Crystal & Space group & System & Functional & Result \\
\hline
Ba$_{5}$Eu$_{2}$Pd$_{13}$ & P$\bar{3}$m1 & - & PBE+U & average volume per atom 23 Å^3/atom \\
SnGe$_{2}$Si$_{3}$N$_{8}$ & Pm & at 5 GPa & r2SCAN & longest Si–neighbour distance in the first coordination sphere 1.793 Å; (V − V$_{0}$)/V$_{0}$ -2.939 % \\
TaSn$_{2}$S$_{3}$Se$_{3}$ & P3m1 & at 1 GPa & r2SCAN & N(E) within ~0.2 eV of E$_{F}$ 0.225 states/eV per atom \\
KRbMn$_{2}$F$_{6}$ & Fm$\bar{3}$m & +0.75% biaxial strain parallel to (001) & CHGNet 0.3.0+D3(BJ) (machine-learned potential) & strain energy per atom 0.630 meV per atom; mean in-plane stress (negative in compression) 0.905 GPa \\